* NiAmAtO6 (space group #149): r2SCAN+U occupation n_3d per Ni atom 8.2, occupied Ni 3d band center relative to the Fermi level -3.26 eV, occupation n_6d per Am atom 1.3, occupied Am 6d band center relative to the Fermi level -3.82 eV, occupation n_5f per Am atom 5.8, occupied Am 5f band center relative to the Fermi level -1.60 eV
* In2Te3 (space group #12): r2SCAN+rVV10 occupation n_5s per In atom 1.1, centroid of the occupied In 5s PDOS (E_VBM = 0) -5.77 eV, occupation n_5p per In atom 1.7, occupation n_5s per Te atom 1.8, centroid of the occupied Te 5s PDOS (E_VBM = 0) -10.68 eV, occupation n_5p per Te atom 4.3
* K4Pu3HfTe8 (space group #166): r2SCAN+rVV10 occupation n_5s per Te atom 1.7, occupied Te 5s band center relative to the Fermi level -11.42 eV, occupation n_5p per Te atom 4.7, occupied Te 5p band center relative to the Fermi level -3.00 eV
* CaTcCl6 (space group #12): r2SCAN+rVV10 occupation n_4d per Tc atom 5.1, centroid of the occupied Tc 4d PDOS (E_VBM = 0) -2.74 eV, occupation n_3p per Cl atom 5.5, centroid of the occupied Cl 3p PDOS (E_VBM = 0) -1.99 eV
* Rb3LiCe2Se6 (space group #12): r2SCAN+rVV10 occupation n_4p per Rb atom 6.0, centroid of the occupied Rb 4p PDOS (E_VBM = 0) -10.12 eV, occupation n_5d per Ce atom 2.1, occupation n_4f per Ce atom 1.0, centroid of the occupied Ce 4f PDOS (E_VBM = 0) -0.38 eV, occupation n_4p per Se atom 4.8
* Nb10Si7 (space group #162): r2SCAN occupation n_4d per Nb atom 4.4, occupied Nb 4d band center relative to the Fermi level -2.73 eV, occupation n_3p per Si atom 2.8, occupied Si 3p band center relative to the Fermi level -3.68 eV
* Mo2MnFe5B2 (space group #127): r2SCAN occupation n_4d per Mo atom 5.3, occupied Mo 4d band center relative to the Fermi level -2.88 eV, occupation n_3d per Mn atom 5.8, occupied Mn 3d band center relative to the Fermi level -2.28 eV, occupation n_3d per Fe atom 6.8, occupied Fe 3d band center relative to the Fermi level -2.57 eV
* Pd3Bi2Te2 (space group C2/m): r2SCAN occupation n_5s per Te atom 1.8, occupied Te 5s band center relative to the Fermi level -11.59 eV, occupation n_5p per Te atom 4.2, occupied Te 5p band center relative to the Fermi level -3.23 eV
* Yb(OH)2Cl (space group Pnma): r2SCAN+rVV10 occupation n_5d per Yb atom 1.2, centroid of the occupied Yb 5d PDOS (E_VBM = 0) -3.11 eV, occupation n_4f per Yb atom 13, centroid of the occupied Yb 4f PDOS (E_VBM = 0) -1.51 eV, occupation n_2p per O atom 5.0, centroid of the occupied O 2p PDOS (E_VBM = 0) -3.05 eV
* Hf3Nb2Ga3 (space group #193): r2SCAN occupation n_5d per Hf atom 2.9, occupied Hf 5d band center relative to the Fermi level -1.60 eV, occupation n_4d per Nb atom 4.2, occupied Nb 4d band center relative to the Fermi level -1.80 eV, occupation n_4s per Ga atom 1.0, occupied Ga 4s band center relative to the Fermi level -6.66 eV
* Ti2Ta2Nb5 (space group P-1): r2SCAN occupation n_3d per Ti atom 2.8, occupied Ti 3d band center relative to the Fermi level -1.18 eV, occupation n_5d per Ta atom 4.0, occupied Ta 5d band center relative to the Fermi level -1.73 eV, occupation n_4d per Nb atom 4.4, occupied Nb 4d band center relative to the Fermi level -1.65 eV
* PdC6N4H8Cl2 (space group P-1): r2SCAN+rVV10 occupation n_1s per H atom 0.6, centroid of the occupied H 1s PDOS (E_VBM = 0) -7.24 eV, occupation n_3p per Cl atom 5.5, centroid of the occupied Cl 3p PDOS (E_VBM = 0) -2.10 eV
* C7H13N13O5 (space group #2): r2SCAN+rVV10 occupation n_2p per N atom 3.3, centroid of the occupied N 2p PDOS (E_VBM = 0) -4.78 eV
* FePdPt (space group C2/c): r2SCAN occupation n_3d per Fe atom 6.4, occupied Fe 3d band center relative to the Fermi level -3.64 eV, occupation n_4d per Pd atom 9.3, occupied Pd 4d band center relative to the Fermi level -3.17 eV, occupation n_5d per Pt atom 9.1, occupied Pt 5d band center relative to the Fermi level -3.45 eV
* C3H3MnNaO6 (space group P213): r2SCAN+U+rVV10 occupation n_3d per Mn atom 5.2, centroid of the occupied Mn 3d PDOS (E_VBM = 0) -1.98 eV, occupation n_1s per H atom 0.8, centroid of the occupied H 1s PDOS (E_VBM = 0) -6.48 eV, occupation n_2p per C atom 2.0, centroid of the occupied C 2p PDOS (E_VBM = 0) -7.01 eV
* PdPtCuAl (space group #47): r2SCAN occupation n_4d per Pd atom 9.4, occupied Pd 4d band center relative to the Fermi level -3.57 eV, occupation n_5d per Pt atom 9.1, occupied Pt 5d band center relative to the Fermi level -3.71 eV, occupation n_3d per Cu atom 9.7, occupied Cu 3d band center relative to the Fermi level -2.72 eV
* Pd9CuIn2 (space group #123): r2SCAN occupation n_4d per Pd atom 9.4, occupied Pd 4d band center relative to the Fermi level -2.58 eV, occupation n_3d per Cu atom 9.7, occupied Cu 3d band center relative to the Fermi level -2.24 eV, occupation n_5s per In atom 1.1, occupied In 5s band center relative to the Fermi level -6.22 eV
* CuSbS (space group Pmn21): r2SCAN occupation n_3p per S atom 4.7, occupied S 3p band center relative to the Fermi level -4.12 eV
* Ti4SnPN2 (space group #187): r2SCAN occupation n_3d per Ti atom 2.8, occupied Ti 3d band center relative to the Fermi level -2.89 eV, occupation n_5s per Sn atom 1.4, occupied Sn 5s band center relative to the Fermi level -8.08 eV, occupation n_5p per Sn atom 2.9, occupied Sn 5p band center relative to the Fermi level -3.93 eV
* TbPS (space group #62): r2SCAN occupation n_5d per Tb atom 2.0, occupation n_3p per P atom 3.5, occupation n_3p per S atom 4.7, centroid of the occupied S 3p PDOS (E_VBM = 0) -2.79 eV
* Rb3PaNp2Te6 (space group C2/m): r2SCAN+rVV10 occupation n_5f per Np atom 4.2, occupied Np 5f band center relative to the Fermi level -1.63 eV, occupation n_5s per Te atom 1.7, occupied Te 5s band center relative to the Fermi level -11.59 eV, occupation n_5p per Te atom 4.7, occupied Te 5p band center relative to the Fermi level -3.26 eV
* Ba4TiIr3O12 (space group #166): r2SCAN occupation n_2p per O atom 5.0, occupied O 2p band center relative to the Fermi level -3.92 eV
* Ca3InAs2N (space group Immm): r2SCAN occupation n_5s per In atom 1.0, occupied In 5s band center relative to the Fermi level -6.26 eV, occupation n_5p per In atom 1.5, occupied In 5p band center relative to the Fermi level -3.92 eV, occupation n_4s per As atom 1.7, occupied As 4s band center relative to the Fermi level -9.90 eV
* Sc2GaF9 (space group #164): r2SCAN occupation n_2p per F atom 5.6, centroid of the occupied F 2p PDOS (E_VBM = 0) -1.35 eV
* Zr6NiTe2 (space group #189): r2SCAN occupation n_5p per Te atom 4.2, occupied Te 5p band center relative to the Fermi level -5.16 eV
* ZrPtAl2 (space group #62): r2SCAN occupation n_4d per Zr atom 3.1, occupied Zr 4d band center relative to the Fermi level -2.44 eV, occupation n_5d per Pt atom 9.0, occupied Pt 5d band center relative to the Fermi level -4.43 eV, occupation n_3p per Al atom 2.3, occupied Al 3p band center relative to the Fermi level -3.70 eV
* NdNi2Al3 (space group P6/mmm): r2SCAN occupation n_5d per Nd atom 2.4, occupied Nd 5d band center relative to the Fermi level -2.16 eV, occupation n_3d per Ni atom 8.9, occupied Ni 3d band center relative to the Fermi level -1.84 eV, occupation n_3p per Al atom 2.3, occupied Al 3p band center relative to the Fermi level -3.19 eV
* BiMgTi(PO4)3 (space group #161): r2SCAN occupation n_6s per Bi atom 1.8, centroid of the occupied Bi 6s PDOS (E_VBM = 0) -7.44 eV, occupation n_6p per Bi atom 1.2, centroid of the occupied Bi 6p PDOS (E_VBM = 0) -4.84 eV, occupation n_3d per Ti atom 1.9, centroid of the occupied Ti 3d PDOS (E_VBM = 0) -4.42 eV
* LaNiPdGe2 (space group #129): r2SCAN occupation n_4d per Pd atom 9.2, occupied Pd 4d band center relative to the Fermi level -3.39 eV, occupation n_4s per Ge atom 1.4, occupied Ge 4s band center relative to the Fermi level -8.81 eV, occupation n_4p per Ge atom 2.9, occupied Ge 4p band center relative to the Fermi level -3.11 eV
* Ca3Mg4Sn4 (space group #71): r2SCAN occupation n_5s per Sn atom 1.7, occupied Sn 5s band center relative to the Fermi level -7.72 eV, occupation n_5p per Sn atom 4.3, occupied Sn 5p band center relative to the Fermi level -2.34 eV
* Ni6GaAs (space group #123): r2SCAN occupation n_3d per Ni atom 8.9, occupied Ni 3d band center relative to the Fermi level -1.98 eV, occupation n_4s per Ga atom 1.3, occupied Ga 4s band center relative to the Fermi level -7.65 eV, occupation n_4p per Ga atom 2.5, occupied Ga 4p band center relative to the Fermi level -4.43 eV
* Sc2Ta4Sn3C3 (space group #15): r2SCAN occupation n_3d per Sc atom 2.0, occupied Sc 3d band center relative to the Fermi level -2.88 eV, occupation n_5d per Ta atom 3.9, occupied Ta 5d band center relative to the Fermi level -3.46 eV, occupation n_5s per Sn atom 1.4, occupied Sn 5s band center relative to the Fermi level -8.05 eV